- hydroxylated α-cristobalite SiO2(101) with 4.9 single silanols per nm², reaction O-Hf(NEt2)3* + NH3 → O-Hf(NH2)(NEt2)2* + HNEt2 (co-reactant's ligand exchange; following O-H* + Hf(NEt2)4 → O-Hf(NEt2)3* + HNEt2; the grafted Hf is bonded to one O and one OH of the surface), 1.63 nm² cell: r2SCAN+rVV10 ZPE correction to the activation barrier, relative to the adsorbed state -0.13 eV, ZPE correction to the transition state energy, referenced to the separated reactants -0.03 eV, ZPE contribution to the adsorption energy of the precursor state before reaction 0.10 eV, zero-point energy correction to the reaction energy from the separated reactants to the separated products 0.05 eV
- Si(001)-(2×1):Cl at an in-plane strain of −1.5%, reaction GeH4(g) + Cl* → H* + GeH3Cl(g) (exchange with a surface group; the two bonds swap partners) at a surface Si atom, 2.29 nm² cell: r2SCAN+rVV10 ZPE correction to the activation barrier, relative to the adsorbed state -0.01 eV, ZPE correction to the transition state energy, referenced to the separated reactants 0.02 eV, ZPE contribution to the adsorption energy of the precursor state before reaction 0.03 eV, zero-point energy correction to the reaction energy from the separated reactants to the separated products 0.03 eV
- clean Si(001)-(2×1) under +1.5% biaxial strain, reaction Ge (adatom) + Si (top layer) → Ge (top layer) + Si (adatom) (an adatom's exchange into the top layer), 2.44 nm² cell: r2SCAN+rVV10 (remark: a bare dimer is flat rather than buckled in some state; its electronic state is in doubt; on this stretched face a flat dimer may be lower) zero-point correction to the activation barrier (from an intermediate) -0.03 eV
- clean Ge(001)-(2×1) under −3.0% biaxial strain, reaction SiH2Cl2(g) → SiHCl2* + H* (dissociative adsorption) at the two atoms of one dimer (bare Ge and bare Ge), 2.41 nm² cell: r2SCAN+rVV10 ZPE correction to the activation barrier, relative to the adsorbed state -0.04 eV, ZPE correction to the transition state energy, referenced to the separated reactants -0.03 eV, ZPE contribution to the adsorption energy of the precursor state before reaction 0.01 eV, ΔE_ZPE of the product state, referenced to the separated reactants 0.00 eV
- β-Si3N4(0001) with 6.0 NH2 and 6.0 NH per nm², reaction N-H* + SiH2(NEt2)2 → N-SiH(NEt2)2* + H2 (first ligand exchange), 1.50 nm² cell: r2SCAN+rVV10 ZPE correction to the activation energy relative to the adsorbed state -0.10 eV, ZPE correction to the TS energy (relative to separated reactants) -0.11 eV, zero-point vibrational energy (ZPVE) correction to the adsorption energy prior to reaction 0.00 eV, zero-point energy correction to the reaction energy (separated reactants to separated products) -0.23 eV
- clean AlN(0001)-2×2 with Al adatoms, reaction NH3(g) → NH2* + H* (dissociative adsorption; NH2 goes to the Al rest atom and H to the Al adatom) at an adatom and the nearest rest atom (bare Al and bare Al), 1.00 nm² cell: r2SCAN+rVV10 ZPE correction to the activation energy relative to the adsorbed state -0.20 eV, ZPE correction to the TS energy (relative to separated reactants) -0.09 eV, zero-point vibrational energy (ZPVE) correction to the adsorption energy prior to reaction 0.12 eV, zero-point correction to the reaction energy (from the separated reactants to the product) -0.03 eV
- otherwise clean GaAs(110), reaction CH3* + H* → CH4(g) (recombinative desorption) at two top atoms that surface each other across a trough (Ga-CH3 and As-H), 1.35 nm² cell: r2SCAN+rVV10 zero-point energy correction to the activation energy -0.07 eV, ΔZPE of reaction (to separated products) 0.04 eV
- bare (0001)-oriented α-Al2O3 substrate, reaction NH3 → NH2* + H* (dissociative adsorption), 1.37 nm² cell: r2SCAN+rVV10 ZPE correction to the activation barrier, relative to the adsorbed state -0.10 eV, ZPE correction to the transition state energy, referenced to the separated reactants 0.04 eV, ZPE contribution to the adsorption energy of the precursor state before reaction 0.13 eV, ΔE_ZPE of the product state, referenced to the separated reactants 0.07 eV